Calculated properties

crystal & symmetry & system & method & remark & result \\
\hline
In$_3$Al$_2$P$_3$As$_2$ & R3m & - & PBEsol0 & - & calculated E$_g$ 2.06 eV \\
Cd$_5$ZnS$_3$Se$_3$ & P3m1 & - & r2SCAN & - & cell volume per atom 26.1 Å³/atom \\
In$_2$PbCl$_2$Br$_2$ & C2/m & -2.4% (001) biaxial strain & LDA & - & hole effective mass (harmonic mean over directions) 0.605 m₀ \\
Mg$_2$CdZn$_4$O$_7$ & R3m & - & SOGGA & - & calculated E$_g$ 0.44 eV \\
AuO$_2$F & C222$_1$ & - & r2SCAN+D3(BJ) & - & cell volume per atom 13.6 Å³/atom \\
C$_{26}$H$_{12}$Se$_8$ & P$\bar{1}$ & in the unit cell of C$_{26}$H$_{12}$S$_8$ & HSE12 & - & calculated E$_g$ 1.92 eV \\
Pt$_7$Al$_3$ & C2/m & - & LDA & - & electronic density of states near the Fermi level (within about 0.2 eV) 0.447 states/eV per atom \\
Ir6ZnAl5 & Cmmm & - & PET-MAD-S 1.6 (machine-learned potential) & - & E$_{form}$ -0.94 eV atom⁻¹ \\
In$_2$Al$_6$As$_7$P & P3m1 & - & PBEsol & - & electron effective mass m* 0.09 m₀ \\
LiAg$_2$ & Fd$\bar{3}$m & - & HSE03 & - & cell volume per atom 19.9 Å³/atom \\
In$_2$SnC & P6$_3$/mmc & - & BEEF-vdW & - & E$_{form}$ 0.67 eV atom⁻¹ \\
Ti$_2$GeN & R$\bar{3}$m & - & PBEsol & - & E$_{form}$ -1.28 eV atom⁻¹ \\
Mn$_2$Fe$_5$Co & P4mm & - & MGGAC & - & net spin moment 2.17 μ_B/atom \\
La$_2$Rh$_4$FeAs$_3$ & P$\bar{4}$m2 & - & r2SCAN & - & softest optical mode frequency at q = 0 (negative if unstable) 77.66 cm^-1 \\
Sn$_3$P$_4$ & P$\bar{4}$3m & +1.6% equibiaxial strain in (111), other strain components zero & DD-RSH-CAM & - & energy at which optical absorption first reaches 10 per micrometre 1.895 eV; reflectance at 589 nm 39.53 %; refractive index n (λ = 589 nm) 4.229; extinction coefficient κ (λ = 589 nm) 0.795; refractive index n (λ = 193 nm) 1.362; extinction coefficient κ (λ = 193 nm) 2.590 \\
Cu3Au-type PtCu$_3$ & - & -2% (110) biaxial strain & vdW-DF & - & electronic density of states near the Fermi level (within about 0.2 eV) 0.381 states/eV per atom \\
FeCoPb & P63/mmc & - & TM & doubtful: it includes the strain energy of another functional's geometry & E$_{form}$ 0.46 eV atom⁻¹ \\
Sr$_4$TiCoO$_8$ & Cmmm & under 8 GPa & MACE-MPA-0 (machine-learned potential) & - & cell volume per atom 12.7 Å³/atom \\
MnCrIr$_2$ & P2/m & - & PET-OMat-S (machine-learned potential) & - & bulk modulus B$_0$ 257 GPa \\
Sr$_3$N$_2$ & C2/m & uniaxial strain ε = +1.5% along [100] & HSE06 & - & calculated E$_g$ 1.45 eV \\
Mn$_3$Pt$_4$Ni & Cmmm & uniaxial strain ε = +2.4% along [100] & PBEsol & - & a-axis lattice constant 7.538 Å; lattice parameter b 7.638 Å; c 3.810 Å; mass density 15.20 g/cc; mean nearest-neighbour (NN) spacing 2.674 Å; shortest bond length from Mn to its first coordination sphere 2.668 Å \\
Pd9Ni2Au & P4/mmm & at 9 GPa & PET-OMat-S (machine-learned potential) & - & cell volume per atom 14.1 Å³/atom \\
Sr$_2$IrGa$_2$ & C2/m & - & PBEsol & - & cell volume per atom 25.0 Å³/atom \\
Sr$_3$MoO$_6$ & C2/m & - & HSE06 & - & a-axis lattice constant 10.07 Å; lattice parameter b 5.894 Å; c 5.966 Å; mass density 5.109 g/cc; mean nearest-neighbour (NN) spacing 2.086 Å; conventional-cell β 123.4 ° \\
V4CrRu3 & P4/mmm & - & WC & doubtful: it includes the strain energy of another functional's geometry & E$_{form}$ -0.24 eV atom⁻¹ \\
Sn$_4$S$_6$TeSe & Pm & in the unit cell of W$_4$S$_6$TeSe & r2SCAN+D3(BJ) & - & mean nearest-neighbour (NN) spacing 2.458 Å; mean Sn-site bond distance (CN = 6) 2.722 Å \\
Ca$_2$LaAsO$_6$ & P2$_1$/c & - & r2SCAN & - & mean As-site bond distance (CN = 6) 1.859 Å \\
V2ReS4Se2 & P3m1 & on the lattice of Ta2ReS4Se2 & v2-sregTM & - & net spin moment 0.30 μ_B/atom \\
B2 ScZn & Pm-3m & - & r2SCAN & - & calculated E$_g$ 0.00 eV \\
C22H24Se4 & P-1 & - & GW (G0W0@PBE) & - & calculated minimum direct energy gap 3.010 eV \\
Cs$_2$MnF$_6$ & P$\bar{3}$m1 & +2% (0001) biaxial strain & PBEsol & - & net spin moment 0.33 μ_B/atom \\
AgAuZnSiS$_4$ & I$\bar{4}$ & - & HSE06 & - & mass density 5.258 g/cc; mean nearest-neighbour (NN) spacing 2.268 Å; a-axis lattice constant 5.299 Å; c 11.84 Å; mean S-site bond distance (CN = 4) 2.397 Å \\